Simulation summary

BaZn2AgSi (I4mm)
functional: DFT (PBEsol)
E_f: -0.27 eV atom⁻¹